Computed values

Task: estimate the HSE result for Na on C's site in C [Fd-3m] (charge -1, spin 1, about C2v symmetry, nucleus: C with 4 C at 1.52 to 1.55 Å, 2.24 Å from the atom with the most spin, mean of 2 alike).
Answer: ¹³C hyperfine tensor eigenvalue with the smallest absolute value 19.5 MHz, ¹³C hyperfine tensor eigenvalue with the second-largest absolute value 19.7 MHz, principal ¹³C hyperfine coupling constant of largest magnitude 27.0 MHz and core-polarization contribution to the ¹³C isotropic hyperfine coupling constant -2.01 MHz

Task: estimate the HSE result for substitutional beryllium on the silicon site neighboring substitutional scandium on the silicon site (BeSi–ScSi) in 4H-silicon carbide [P6₃mc, no. 186] (4H polytype, charge -2, spin 1/2, on the hexagonal site of Si and the quasi-cubic site of Si, about Cs symmetry, nucleus: C with 3 Si at 1.84 Å and 1 Be at 1.87 Å, 2.93 Å from the atom with the most spin, mean of 2 alike).
Answer: ¹³C hyperfine tensor eigenvalue with the smallest absolute value 10.7 MHz, ¹³C hyperfine tensor eigenvalue with the second-largest absolute value 10.8 MHz, principal ¹³C hyperfine coupling constant of largest magnitude 21.6 MHz and core-polarization contribution to the ¹³C isotropic hyperfine coupling constant -3.52 MHz